First-principles data

Within HSE06 hybrid DFT, Al5WTi2 (space group Pmmm) is found to have a lowest q = 0 optical phonon frequency ν_opt (minus sign if imaginary) of 143.4 cm^-1.
Zr2GeC (space group R3m) was studied in r2SCAN meta-GGA, where its lowest q = 0 optical phonon frequency ν_opt (minus sign if imaginary) equals 99.87 cm^-1.
Within rVV10, hexagonal Sb2Te (uniaxial strain ε = +1.6% along [1-100]) is found to have a lowest q = 0 optical phonon frequency ν_opt (minus sign if imaginary) of 25.45 cm^-1.
Al4Ir (space group R-3m) was studied in PET-OMat-S (machine-learned potential), where its lowest q = 0 optical phonon frequency ν_opt (minus sign if imaginary) equals 79.70 cm^-1.
Within SevenNet-l3i5 (machine-learned potential), Ga2CaS3Se (space group P1) is found to have a lowest q = 0 optical phonon frequency ν_opt (minus sign if imaginary) of 78.72 cm^-1.
InAlP2 (space group P-4m2) (at 2 GPa) was studied in DFT-LDA, where its lowest q = 0 optical phonon frequency ν_opt (minus sign if imaginary) equals 57.71 cm^-1.
Na2GeMoN4 (space group I-4) (-1.6% uniaxial strain along [001]) was studied in DFT (PBEsol), where its lowest q = 0 optical phonon frequency ν_opt (minus sign if imaginary) equals 123.8 cm^-1, its mean clamped-ion dielectric constant equals 5.671, its isotropically averaged refractive index n(λ → ∞) equals 2.381 and its birefringence n∥ − n⊥ relative to the optic axis equals 0.003.
Al5CuAg4 (space group P-6m2) was studied in DFT (PBEsol), where its lowest q = 0 optical phonon frequency ν_opt (minus sign if imaginary) equals 35.83 cm^-1, its ab-plane electron-phonon resistivity at 300 K equals 10.76 uOhm cm, its ρc (phonon-limited, 300 K) equals 9.875 uOhm cm, its λ equals 0.360 and its electronic MFP λe (T = 300 K) equals 14.80 nm.
Within HSE06+D3(BJ), SO2 (space group P2_12_12_1) (at p = 4 GPa) is found to have a lowest q = 0 optical phonon frequency ν_opt (minus sign if imaginary) of 80.82 cm^-1.
Within optPBE-vdW, ZnIrTaMg (space group F-43m) is found to have a lowest q = 0 optical phonon frequency ν_opt (minus sign if imaginary) of 106.9 cm^-1.
Within r2SCAN meta-GGA, WHf2N3 (space group Immm) is found to have a lowest q = 0 optical phonon frequency ν_opt (minus sign if imaginary) of -115.6 cm^-1.
Ag5Hf (space group P4/mmm) was studied in DFT (PBEsol), where its lowest q = 0 optical phonon frequency ν_opt (minus sign if imaginary) equals 58.00 cm^-1.
Sc4CaSrO8 (space group F-43m) (+0.75% (110) biaxial strain) was studied in DFT (PBEsol), where its lowest q = 0 optical phonon frequency ν_opt (minus sign if imaginary) equals 151.8 cm^-1.
TlNaFr2F6 (space group Fm-3m) was studied in LDA+SOC, where its lowest q = 0 optical phonon frequency ν_opt (minus sign if imaginary) equals 58.87 cm^-1.
Li2GeSe3 (space group Imm2) was studied in SevenNet-0 (machine-learned potential), where its lowest q = 0 optical phonon frequency ν_opt (minus sign if imaginary) equals 50.60 cm^-1.
Within r2SCAN meta-GGA, BiY2O2 (space group I4/mmm) (uniaxial strain ε = +3% along [100]) is found to have a lowest q = 0 optical phonon frequency ν_opt (minus sign if imaginary) of 55.78 cm^-1.